First-principles data

| compound | system | functional | remark | result |
|---|---|---|---|---|
| free-standing (011) slab of polar orthorhombic (Pca21) HfO₂ with 8 cation layers | polar axis c, with 1 × (O²⁻ added on the positive face and O²⁻ taken off on the negative face) per 37 Å² cell | one-shot HSE06 on r2SCAN+rVV10 orbitals and geometries | not checked against measurements; it may have no barrier to the lower form; only metastable; the k-mesh can miss a band edge | electron affinity (from the bulk band edge, polarization's positive face) 1.84 eV; electron affinity (from the bulk band edge, polarization's negative face) 0.17 eV |
| HfO2/SiO2 on Si(001) | Si dangling bond (backed by two Si and one O) with P in place of the Si (charge 0; 0.5 Å into the Si from the Si/SiO2 interface at the channel's upper face; nearest its centre are P at 0.0 Å, O at 1.7 Å and Si at 2.3 Å) in a stack | PBEsol on HSE06 geometries | atoms' shifts narrowly missed their lab check; one small model of the interface | initial-state Si 2p binding-energy shift caused by the defect (mean over 3 atoms 3.7 Å from the defect's centre) 0.00 eV; initial-state O 1s binding-energy shift caused by the defect (one atom 3.7 Å from the defect's centre) -0.01 eV; initial-state Si 2p binding-energy shift caused by the defect (mean over 2 atoms 3.8 Å from the defect's centre) 0.01 eV; initial-state Si 2p binding-energy shift caused by the defect (one atom 3.9 Å from the defect's centre) 0.04 eV; initial-state O 1s binding-energy shift caused by the defect (one atom 3.9 Å from the defect's centre) -0.01 eV; initial-state Si 2p binding-energy shift caused by the defect (one atom 4.0 Å from the defect's centre) -0.04 eV |
| amorphous oxide of In and Ga in the atomic ratio 1:5 | O atom (bonded to 3 Ga at 1.89 to 2.02 Å), quenched structure 2, no defects | r²SCAN | such values missed their lab check; a learned potential made the glass | quadrupole coupling C_Q of ¹⁷O 6.21 MHz; field-gradient asymmetry η 0.49 |
| substrate-free film of 9 cation planes cut parallel to (210) from a halite-type MgO crystal (Fm-3m) | clean slab | one-shot HSE06 on r2SCAN+rVV10 orbitals and geometries | not checked against measurements; the k-mesh can miss a band edge | electron affinity (from the bulk band edge, mean of both faces) -0.18 eV |